According to rev-vdW-DF2, the step MoO2Br2* + H* → MoO2Br* + HBr* on the Si-terminated (112) facet of the tetragonal phase of MoSi2 has a Mo–Br distance in the transition state, breaking bond of 3.70 Å, a Br-H bond length in the transition state (forming bond) of 1.75 Å, an absolute value of the transition-state imaginary frequency, frozen slab of 709 1/cm, a net Bader charge of the adsorbate at the transition state of -2.02 e and a ZPE difference between transition state and initial state of -0.11 eV.
At the rev-vdW-DF2 level, the reaction Mo(HBr)(NH2)Br2* → Mo(NH2)Br2* + HBr* on Mo/N-terminated β-Mo2N(001) shows a Mo–Br distance in the transition state, breaking bond of 3.40 Å, an absolute value of the transition-state imaginary frequency, frozen slab of 56 1/cm, a net Bader charge of the adsorbate at the transition state of -0.85 e and a ZPE difference between transition state and initial state of -0.02 eV.
According to rev-vdW-DF2, the reaction MoO2Br2* → MoO2Br* + Br* on Mo(110) precovered with 7.1 NH per nm² (1.12 nm² cell) (remark: the layer has a lower arrangement that the search missed; the layer rearranges into a higher form than its reference, and a lower one may exist; the search may have missed a lower arrangement of the layer) has a Mo–Br distance in the transition state, breaking bond of 3.15 Å, an absolute value of the transition-state imaginary frequency, frozen slab of 49 1/cm, a net Bader charge of the adsorbate at the transition state of -2.45 e and a ZPE difference between transition state and initial state of -0.01 eV.